LiC (Immm), (010)-oriented surface, slab thickness = 7.2 Å by r²SCAN -> electron affinity (EA) 3.40 eV
Ni2Cu5 (C2/m), (001) surface, 14.9 Å film by r²SCAN+rVV10 (remark: doubtful: it includes the strain energy of another functional's geometry) -> specific surface energy 2.39 J/m²
In3Ga3As5Sb (Cm), substitutional silicon impurity at the arsenic site (site 2 of 5), 1/15 substitution by LDA -> calculated ε(lowest unoccupied) − ε(highest occupied) 0.000 eV
Mn3Ir2Al3 (P-6m2) by PBE (remark: doubtful: the average over energy may be far from the value at the Fermi level itself, and can even change the other way) -> spin polarisation near the Fermi level -15.15 %